DFT results

With vdW-DF2, we obtain for In3P2Sb in I4/mmm (external pressure of 3 GPa) a volume per atom of 26.1 Å³ per atom. With LDA, we obtain for BiGaTeO6 in P312 a formation energy of -1.71 eV atom⁻¹. Calculations on Sc4Ag2TlAl in R-3m with r²SCAN yield a density ρ of 6.273 g/cm3, an avg. NN distance rNN of 2.904 Å, a lattice parameter a of 4.880 Å, a length of lattice vector c of 24.14 Å and an average Tl-site bond length (8 nearest neighbors) of 3.018 Å. Calculations on Y5ScNi2Zn4 in C2/m (biaxial ε∥ = +3%, (001) plane) with MS-PBEl yield a density of states N(E) averaged over approximately EF ± 0.4 eV of 0.685 states/eV per atom. Calculations on Li7Ni3 in C2/m (in the unit cell of Pd7Ni3) with PBEsol yield a calculated Eg of 0.00 eV. With PET-MAD-S 1.6 (machine-learned potential), we obtain for VMo2NbO8 in P2/m (biaxial ε∥ = +0.5%, (100) plane) a strain energy of 0.416 meV atom⁻¹ and an average in-plane normal stress (+ tensile, − compressive) of 1.237 GPa. With PBEsol, we obtain for GaAl4As4Sb in Imm2 (biaxial ε∥ = -1.5%, (001) plane) (remark: doubtful) a hole effective mass mh* harmonically averaged over directions of 0.212 m_0. Calculations on Ca2SbH in P4/nmm with r²SCAN yield an effective mass of electrons of 0.49 m_0. Calculations on Pb2LaTaO6 in R-3 with HSE06 yield a bulk modulus of 95 GPa. With WC, we obtain for LaBiCu2O4 in P-3m1 a volume per atom of 17.7 Å³ per atom. Calculations on Pt5SnSb in P4/mmm with rSCAN (remark: doubtful: it includes the strain energy of another functional's geometry) yield a formation energy of -0.34 eV atom⁻¹. With LDA, we obtain for Sn2As2Te5 in P3m1 (P3m1 configuration, 21% heteroatomic pairs) a density of states N(E) averaged over approximately EF ± 0.4 eV of 0.197 states/eV per atom. With HLE16, we obtain for C12H20CoN2O12 in C2/m (at 2 GPa) a net spin moment of 0.06 μB/atom. With PBE0-1/3, we obtain for NaBe2Zn2P3 in R3m (R3m configuration, 50% heteroatomic pairs) (remark: doubtful: it includes the strain energy of another functional's geometry) an energy per atom referenced to the R-3m-ordered phase with 67% unlike pairs of -18.72 meV atom⁻¹. Calculations on V2Cr2C3 in C2/m (+1.5% biaxial strain in the (001) plane, other dimensions held) with r²SCAN yield a density of states N(E) averaged over approximately EF ± 0.2 eV of 0.670 states/eV per atom, a strain energy of 7.690 meV atom⁻¹ and an average in-plane normal stress (+ tensile, − compressive) of 8.290 GPa. Calculations on ZrGe in Pnma with r²SCAN yield a lattice parameter a of 7.099 Å, a b-axis length of 3.914 Å, a length of lattice vector c of 5.410 Å, a density ρ of 7.239 g/cm3, an avg. NN distance rNN of 2.697 Å and a minimum distance from Ge to its nearest neighbors of 2.649 Å. With EAM (force field), we obtain for Co8NiAg in P3m1 (biaxial ε∥ = +3%, (11-20) plane) a volume per atom of 12.2 Å³ per atom. With EAM (force field), we obtain for Co3AgCu3 in I4mm a volume per atom of 12.5 Å³ per atom. Calculations on NaMg2AlSeS3 in Cm (-1% biaxial strain in the (010) plane) with r²SCAN yield an effective mass of electrons of 0.28 m_0. Calculations on ordered In0.5Sc0.5N in P-3m1 (P-3m1 configuration, 25% heteroatomic pairs) with HSE06 yield a volume per atom of 14.0 Å³ per atom. Calculations on Hg3Zn3S4Se2 in P3m1 (uniaxial strain ∥ [11-20]: +1.5%) with HSE06 yield a volume per atom of 24.1 Å³ per atom. Calculations on MgTaRh2 in P4/mmm with SevenNet-0 (machine-learned potential) (remark: doubtful: it relaxed to a cell whose proportions differ from the given one's by over 8%) yield a formation energy of -0.68 eV atom⁻¹. Calculations on Ti5Co6Cu in Immm (uniaxial strain ∥ [001]: +1.5%) with PBEsol yield a volume per atom of 12.2 Å³ per atom. Calculations on LiNbRuPb in F-43m with HSE06 yield a volume per atom of 16.0 Å³ per atom.